Computed values

gas-phase dissociation nPrCHO → CH2CH2CHO + CH3, parent molecule: butanal by CCSD(T)//ωB97X-D3(BJ) (remark: not checked against measurements) => bond dissociation energy at 0 K 3.77 eV
PbAu2Ca2 in #127, after r2SCAN structural relaxation by r2SCAN meta-GGA => ballistic conductance per area (across the (001) plane) 0.487 ×10¹⁵ S/m², ballistic conductance per area (across the (100) plane) 0.379 ×10¹⁵ S/m², ballistic conductance per area (across the (110) plane) 0.373 ×10¹⁵ S/m², ballistic conductance per area (across the (101) plane) 0.518 ×10¹⁵ S/m², ballistic conductance per area (across the (111) plane) 0.522 ×10¹⁵ S/m²
a stack of amorphous Ta2O5 between TiN(001) electrodes with 5.2 more O per nm², interface 1 by HSE06 hybrid DFT (remark: one small model of the interface; this method failed its lab check) => electron barrier from the Fermi level to the oxide's CBM 1.35 eV
SiO2 (amorphous, Si-CH3 coverage 4.1 nm⁻²), surface C atom (bonded to 3 H, and to F of the adsorbate; 2.6 Å below the adsorbate-free surface's top heavy atom) beside reacted F2 (split into F (on Si) and CH3F (with CH3 from the slab, with no bond to the surface)), adsorbate coverage of 0.69 per nm² by r²SCAN ΔSCF on r²SCAN+rVV10 geometries (remark: its lab check passed, but had no case like this; one small patch, and a learned potential made the glass; other products may be lower) => core-level C 1s binding energy (from the vacuum level of the adsorbate-free surface, calibrated to one measured line) 291.53 eV
InAs (F-43m) with Ge on 3.12% of the As sites (5.6×10²⁰ cm⁻³), periodic array of neutral dopants, at the undoped r2SCAN+rVV10 lattice, no spin-orbit coupling by TASK on r²SCAN geometries (remark: not checked against measurements) => number of free holes per dopant 1
Be:ZrO2 in the antipolar Pbca phase, 9.38 cation% Be, with compensating V_O on 4.69% of O sites, fully relaxed Zr29Be3O61 supercell, one special quasi-random structure by r²SCAN+rVV10 (remark: not checked against measurements; a more distorted form of the stress-free polar phase is lower) => energy relative to the polar Pca21 phase -27.5 meV per formula unit
the reaction HCHO* → CH2* + O* on Rh(211) by rev-vdW-DF2 (remark: not checked against measurements) => reaction energy (each species adsorbed separately) -0.28 eV
gas-phase dissociative electron attachment e⁻ + PhCF3 → Ph⁻ + CF3, parent molecule: trifluoromethylbenzene by ωB97M-V//ωB97X-D3(BJ) (remark: not checked against measurements) => thermochemical threshold energy at 0 K 3.68 eV
a-Al2O3 with an OH site density of 7.2 sites/nm², Mo(CO)6 adsorbed on a full inhibitor layer of acetylacetone (enol) (bound by Hacac + OH* → C5H7O2* + H2O; 3.6 per nm²), less one molecule per cell,, 1.11 nm² supercell by optB88-vdW//r²SCAN+rVV10 (remark: not checked against measurements; one patch of a glass that a learned potential made; the slab has a lower form) => molecular adsorption energy (negative if bound) -0.65 eV
gaseous ZnEt2(NMe3), name: diethyl(trimethylamine)zinc by binary-encounter-Bethe (BEB) theory on Hartree-Fock orbitals with an ωB97M-V threshold (remark: not checked against measurements) => electron-impact ionization rate coefficient (Maxwellian electrons, kT = 2 eV) 7.7e-16 m³/s, electron-impact ionization rate coefficient (Maxwellian electrons, kT = 3 eV) 5.3e-15 m³/s, electron-impact ionization rate coefficient (Maxwellian electrons, kT = 5 eV) 3.2e-14 m³/s, electron-impact ionization rate coefficient (Maxwellian electrons, kT = 10 eV) 1.7e-13 m³/s
Si(100)-(2×1), with one H on each dimer atom, reaction Ru(tmm)(CO)3 → Ru(tmm)(CO)2* + CO (Ru(tmm)(CO)3 = tricarbonyl(trimethylenemethane)ruthenium) at a full inhibitor layer of butylphosphonic acid (bound by BuPO3H2 + H* → PC4H10O3* + H2; 5.1 per nm²), less one molecule per cell,, 1.18 nm² cell, gas at 10 Pa by transition-state theory on optB88-vdW//r²SCAN+rVV10 (remark: not checked against measurements; from a constrained structure, not a true saddle; with estimated vibrations) => log10 of the rate constant of the reaction from the adsorbed state in s⁻¹ (250 °C) -45.3
TiSi2 in Fddd, Ta on Ti's site at the stacking fault on (001), with a shift of 1/4[110], axes b < a < c by PBEsol on r²SCAN geometries (remark: not checked against measurements) => segregation energy (on the site nearest the fault plane, negative if bound) -0.054 eV
gaseous TeMe, name: methyltellurium by ωB97M-V//ωB97X-D3(BJ) => Te 5p share of the orbital emptied by vertical ionization 97 %, root-mean-square radius of the orbital emptied by vertical ionization 1.6 Å
reaction AlH3(N(CH3)3)* → AlH3* + N(CH3)3* on Al/Ni-terminated NiAl(110) precovered with 1.2 acac per nm², 1.64 nm² cell, acac: acetylacetonate by RPBE//rev-vdW-DF2 (remark: only an estimate, as no saddle converged; the clean surface's cell may differ in width; the clean surface's value is doubtful) => energy of the transition state less that on the clean surface, both relative to the gas 0.00 eV
slab model of the orthorhombic Pca21 HfO2 (010) surface (free-standing, 6 cation layers), c-axis polarization, substitution of 2 Cl for one O on both sides of the slab (1 per side, cell area 26 Å²) by one-shot HSE06 on r²SCAN+rVV10 orbitals and geometries (remark: not checked against measurements) => surface energy (mean of both faces, relative to the crystal and free HCl and H2O at 0 K) 1.15 J/m2, energy relative to the bulk monoclinic (P21/c) phase and free HCl and H2O at 0 K 385.8 meV per cation, energy of the crystal that it was cut from relative to the bulk monoclinic (P21/c) phase 71.9 meV per cation, energy change from the bare film (per O replaced by 2 Cl, taking up HCl and giving off H2O, negative if favorable) -1.294 eV, change in ionisation energy from the bare film (from the bulk band edge, mean of both faces) 1.06 eV
near-interfacial nitrogen vacancy in the Si3N4/Si(001) system, 2.1 Å deep in the a-Si3N4 layer measured from interface 1, bonded to 3 Si by HSE06 hybrid DFT (remark: one site in one model; this method missed its lab check) => vertical level above valence band of Si (charge +1 to 0) 1.29 eV, relaxation energy after the vertical transition (charge +1 to 0) 0.70 eV, vertical level above valence band of Si (charge 0 to +1) -0.04 eV, relaxation energy after the vertical transition (charge 0 to +1) 0.63 eV, mass-weighted displacement ΔQ between the charge states (+1/0) 1.9 amu^½ Å